First-principles data

1. short-circuited Mo(110)/Pca2_1-Hf₀.₅Zr₀.₅O₂(001)/Mo(110) heterostructure, 8 cation planes thick, ordered alloy, bcc Mo strained to fit the film, abrupt single-domain model, polarization counted from cubic fluorite, with La in place of all the outermost cations and 1/2 O removed for each outermost cation at its top interface, at the bottom electrode: LDA on r²SCAN+rVV10 geometries (remark: the same calculation in r2SCAN+rVV10 missed its lab check; includes any change in the interface's bonding) change in the electron barrier on polarization switching (pointing away from the electrode minus toward it) 0.14 eV
2. hydroxylated m-HfO₂(1̄11) (2.3 terminal OH nm⁻², 2.3 bridging OH nm⁻²), reaction O-H* + Sn(NMe2)4 → O-Sn(NMe2)3* + HNMe2 (first ligand exchange), 1.31 nm² cell: r²SCAN+rVV10 Bader charge of the reacting H atom at the transition state 0.57 e, Bader charge of the reacting Sn atom at the transition state 2.21 e, Bader charge of the reacting N atom at the transition state -1.18 e